| Formula | Symmetry | System | Functional | Remark | Result |
|---|---|---|---|---|---|
| ThCr2Si2-type Pd2BaAs2 | - | under 3 GPa pressure | HSEsol | - | density of states within about 0.2 eV of the Fermi level 0.348 states/eV per atom |
| Cr8Ta | I4/mmm | strained +3.38% in shear between [100] and [001] | AM05 | - | density of states within about 0.2 eV of the Fermi level 0.642 states/eV per atom |
| NbMnC | P-62m | - | rSCAN | - | density of states within about 0.2 eV of the Fermi level 0.551 states/eV per atom |
| Al4CoSc2Ge2 | I4/mmm | (100) plane strained biaxially by -2.4% | DFT (r2SCAN) | - | density of states within about 0.2 eV of the Fermi level 0.244 states/eV per atom; energy relative to the unstrained cell 15.80 meV/atom; mean in-plane stress, positive in tension -6.584 GPa |
| MnPt3Ni4 | P4/mmm | -0.5% biaxial strain in the (001) plane | hybrid DFT (HSE06) | not the ground state | density of states within about 0.2 eV of the Fermi level 0.363 states/eV per atom; spin polarisation near the Fermi level -40.02 %; largest spin moment on one atom 3.925 μB |
| Y4Ce4Ba | I4/mmm | - | DFT-PBEsol | - | density of states within about 0.2 eV of the Fermi level 2.490 states/eV per atom; shear modulus (Hill average) 20.90 GPa; Young's modulus (Hill average) 52.03 GPa; elastic constant C11 73.68 GPa; elastic constant C12 1.25 GPa; elastic constant C13 26.71 GPa |
| Sn4Co2Pd | C2/m | (100) plane strained biaxially by +1.6% | HISS | - | density of states within about 0.2 eV of the Fermi level 0.344 states/eV per atom; energy relative to the unstrained cell 6.296 meV/atom; mean in-plane stress, positive in tension 3.473 GPa |
| ReMoTa2 | Fm-3m | - | DFT-PBEsol | - | density of states within about 0.2 eV of the Fermi level 0.481 states/eV per atom; mean Fermi velocity 7.018 10⁵ m/s; shear modulus (Hill average) 126.4 GPa; Young's modulus (Hill average) 329.5 GPa; elastic constant C11 483.3 GPa; elastic constant C12 176.3 GPa |
| PtRhFe | I4mm | strained +2.4% in shear between [001] and [100] | r²SCAN+SOC | not the ground state | density of states within about 0.2 eV of the Fermi level 0.957 states/eV per atom; largest spin moment on one atom 3.232 μB; largest orbital moment on one atom, in size 0.056 μB |
| Ti4FeAu3 | P4/mmm | -1.5% biaxial strain in the (110) plane | DFT (r2SCAN) | - | density of states within about 0.2 eV of the Fermi level 1.061 states/eV per atom; energy relative to the unstrained cell 5.087 meV/atom; mean in-plane stress, positive in tension -3.081 GPa |
| RuIrCuZn | F-43m | - | v2-sregTM | doubtful: the average over energy may be far from the value at the Fermi level itself, and can even change the other way | density of states within about 0.2 eV of the Fermi level 0.904 states/eV per atom |
| Nb2HfP | Cmcm | under 20 GPa pressure | HSEsol | - | density of states within about 0.2 eV of the Fermi level 0.314 states/eV per atom |
| tantalum(IV) sulfide | - | sheet, uniaxial ΔL/L0 = +1.2% along the in-plane direction orthogonal to a shortest lattice vector | DFT (r2SCAN) | - | density of states within about 0.2 eV of the Fermi level 0.776 states/eV per atom; energy relative to the unstrained cell 1.592 meV/atom; uniaxial stress, positive in tension 1.348 N/m |
| V6C3B | R3 | - | DFT-PBEsol | - | density of states within about 0.2 eV of the Fermi level 0.543 states/eV per atom |
| YMg4La3 | P4/mmm | - | WC | doubtful | density of states within about 0.2 eV of the Fermi level 1.016 states/eV per atom |
| Co2FeGe | P4/mmm | (001) plane strained biaxially by -1.6% | DFT-PBEsol | - | density of states within about 0.2 eV of the Fermi level 0.867 states/eV per atom; mean Fermi velocity 2.454 10⁵ m/s; spin polarisation near the Fermi level -61.15 %; largest spin moment on one atom 2.649 μB; magnetocrystalline anisotropy (positive for an easy axis) -0.057 meV/atom; magnetocrystalline anisotropy per volume (positive for an easy axis) -0.813 MJ/m³ |